Calculated properties

Within PBEsol ΔSCF on r²SCAN+rVV10 geometries, an N atom (in a molecule with no bond to the surface; bonded to 2 C and Si; accepting an H bond from O) of intact adsorbed SiH3(NiPr2) on α-cristobalite SiO2(101) with 4.9 single silanols per nm² (coverage 0.61 per nm²) (remark: not checked against measurements) is found to have a N 1s core-level shift (CLS) referenced to N coordinated by 2 C and Si in gas-phase SiH3(NiPr2) of 0.47 eV.
Within r²SCAN ΔSCF on r²SCAN+rVV10 geometries, an N atom (in C2H11AlHfN3; bonded to 2 H and Hf; accepting an H bond from N) of the adsorbed product of the step Hf-N-H* + AlMe3 → Hf-N-AlMe2* + CH4 (earlier: HfCl4 binds at N-H and loses Cl as HCl, then NH3 replaces the grafted group's Cl with NH2, releasing HCl (three times)) on (0001) face of beta-Si3N4 bearing 6.0 NH2 and 6.0 NH species per square nanometre (coverage 0.67 per nm²) (remark: not checked against measurements; the product may have lower forms) is found to have a N 1s CLS relative to N coordinated to 3 H in an isolated NH3 molecule of -4.83 eV, an initial-state part of BE(N 1s) − BE(1s of N bonded to 3 H in NH3 gas) of -2.20 eV and a screening term in ΔE_B(N 1s) relative to N bound to 3 H in NH3(g) of -2.63 eV.